First-principles data

hexagonal Cu3Ge (copper germanide) (P6_3/mmc) by PBEsol → density of states within about 0.2 eV of the Fermi level 0.261 states/eV per atom
In2ZnN (Cmcm), +3% uniaxial strain along [100], other dimensions held by r2SCAN → density of states within about 0.2 eV of the Fermi level 0.209 states/eV per atom, energy relative to the unstrained cell 6.548 meV/atom, uniaxial stress, positive in tension 4.250 GPa